1. bare W(110), reaction SiH3(NiPr2) → SiH2(NiPr2)* + H* (SiH3(NiPr2) = (diisopropylamino)silane) at a full inhibitor layer of (dimethylamino)trimethylsilane (bound by SiMe3(NMe2) → SiC5H14N* + ½ H2; 2.0 per nm²), less one molecule per cell,, 1.48 nm² cell, gas at 10 Pa: transition-state theory on r2SCAN+rVV10 (remark: not checked against measurements; with estimated vibrations) kB T² d ln k/dT for the reaction from the adsorbed state at 250 °C 0.05 eV, log₁₀ of the Arrhenius prefactor for the surface reaction starting from the adsorbed state, in s⁻¹, at 250 °C 13.1, log10(k/s⁻¹) from the adsorbed state at 250 °C 12.6, log10 of the reverse rate constant in s⁻¹ at 250 °C 9.0, log10 of the fraction of impinging molecules that react at 250 °C 0.0
2. non-crystalline Si₃N₄ with 4.3 surface NH₂ and 4.3 surface NH per square nanometer, reaction Ru(tmm)(CO)3 → Ru(tmm)(CO)2* + CO (Ru(tmm)(CO)3 = tricarbonyl(trimethylenemethane)ruthenium) at a full inhibitor layer of butylamine (bound by BuNH2 → C4H11N*; 1.7 per nm²), less one molecule per cell,, 1.16 nm² cell, gas at 10 Pa: transition-state theory on ωB97M-V//r2SCAN+rVV10 (remark: not checked against measurements; a lower path may exist; an unconfirmed saddle; its edge-sharing tetrahedra may be unusually reactive; one patch of a glass that a learned potential made; other bonds change too; the slab has a lower form; the top may be a constrained point on the way into the layer; with estimated vibrations) kB T² d ln k/dT for the reaction from the adsorbed state at 250 °C 1.55 eV, log10(k/s⁻¹) from the adsorbed state at 250 °C -1.6, log10 of the reverse rate constant in s⁻¹ at 250 °C 2.4, log10 of the fraction of impinging molecules that react at 250 °C -12.4
3. clean (100) surface of TiN, reaction MoOCl4 → MoOCl3* + Cl* at a full inhibitor layer of acetylacetone (enol) (bound by Hacac → C5H7O2* + ½ H2; 3.4 per nm²), 1.78 nm² cell, gas at 10 Pa: transition-state theory on optB88-vdW//r2SCAN+rVV10 (remark: not checked against measurements; each molecule is taken to wait as the bound ion; its electronic state is in doubt; the adsorbed precursor is ionized, so this holds only at about one per cell; with estimated vibrations) kB T² d ln k/dT for the reaction from the adsorbed state at 400 °C 1.64 eV, log10(k/s⁻¹) from the adsorbed state at 400 °C -1.4, log₁₀ of the forward reaction rate per surface site (s⁻¹) at 400 °C, back reaction ignored -1.4
4. amorphous SiO₂ film surface with an areal OH density of 4.1/nm², reaction [C4H9O3P]H* + Hf(OtBu)4 → [C4H9O3P]Hf(OtBu)3* + tBuOH (Hf(OtBu)4 = tetrakis(tert-butoxo)hafnium) at a full inhibitor layer of butylphosphonic acid (bound by BuPO3H2 + OH* → PC4H10O3* + H2O; 3.4 per nm²), 1.45 nm² cell, gas at 10 Pa: transition-state theory on ωB97M-V//r2SCAN+rVV10 (remark: not checked against measurements; crowded by its periodic images; from a constrained structure, not a true saddle; one patch of a glass that a learned potential made; the slab has a lower form; the top may be a constrained point on the way into the layer; with estimated vibrations) kB T² d ln k/dT for the reaction from the adsorbed state at 250 °C 0.14 eV, log10(k/s⁻¹) from the adsorbed state at 250 °C 7.4
5. amorphous HfO₂ film surface with an areal OH density of 6.7/nm², reaction O-H* + Hf(NEtMe)4 → O-Hf(NEtMe)3* + HNEtMe (Hf(NEtMe)4 = tetrakis(ethylmethylamido)hafnium) at a full inhibitor layer of (dimethylamino)trimethylsilane (bound by SiMe3(NMe2) + H* → SiC3H9* + C2H7N; 2.5 per nm²), 1.19 nm² cell, gas at 10 Pa: transition-state theory on optB88-vdW//r2SCAN+rVV10 (remark: not checked against measurements; a surface atom is drawn up, over an unknown barrier; from a constrained structure, not a true saddle; one patch of a glass that a learned potential made; the top may be a constrained point on the way into the layer; with estimated vibrations) kB T² d ln k/dT for the reaction from the adsorbed state at 250 °C 1.47 eV, log10(k/s⁻¹) from the adsorbed state at 250 °C -4.8, log10 of the reverse rate constant in s⁻¹ at 250 °C 3.1, log10 of the fraction of impinging molecules that react at 250 °C -13.7
6. clean ruthenium (0001) surface, reaction Hf(NMe2)4 → C8H23HfN4* + H* (by C-H scission; Hf(NMe2)4 = tetrakis(dimethylamido)hafnium) at a full inhibitor layer of HCOOH (bound by HCOOH → CHO2* + ½ H2; 7.6 per nm²), less one molecule per cell,, 1.57 nm² cell, gas at 10 Pa: transition-state theory on rev-vdW-DF2//r2SCAN+rVV10 (remark: not checked against measurements; the inhibitors move aside, over an unknown barrier; with estimated vibrations) kB T² d ln k/dT for the reaction from the adsorbed state at 250 °C 0.37 eV, log10(k/s⁻¹) from the adsorbed state at 250 °C 5.1, log10 of the reverse rate constant in s⁻¹ at 250 °C 7.1, log10 of the fraction of impinging molecules that react at 250 °C -7.7
7. amorphous Al₂O₃ film surface with an areal OH density of 7.2/nm², reaction [C5H7O2]* + HfCl4 → Cl* + [C5H7O2]HfCl3* at a full inhibitor layer of acetylacetone (enol) (bound by Hacac + OH* → C5H7O2* + H2O; 3.6 per nm²), 1.11 nm² cell, gas at 10 Pa: transition-state theory on optB88-vdW//r2SCAN+rVV10 (remark: not checked against measurements; an unconfirmed saddle; one patch of a glass that a learned potential made; the slab has a lower form; with estimated vibrations) kB T² d ln k/dT for the reaction from the adsorbed state at 250 °C 1.41 eV, log10(k/s⁻¹) from the adsorbed state at 250 °C -0.5, log10 of the fraction of impinging molecules that react at 250 °C -2.0
8. clean copper (111) surface, reaction RuO4 → RuO3* + O* at a full inhibitor layer of (dimethylamino)dimethyl(octyl)silane (bound by SiMe2(nOct)(NMe2) → SiC12H28N* + ½ H2; 1.3 per nm²), less one molecule per cell,, 1.48 nm² cell, gas at 10 Pa: transition-state theory on optB88-vdW//r2SCAN+rVV10 (remark: not checked against measurements; with estimated vibrations) kB T² d ln k/dT for the reaction from the adsorbed state at 250 °C 0.84 eV, log10(k/s⁻¹) from the adsorbed state at 250 °C 5.1, log10 of the reverse rate constant in s⁻¹ at 250 °C 8.9, log₁₀ of the forward reaction rate per surface site (s⁻¹) at 250 °C, back reaction ignored 4.2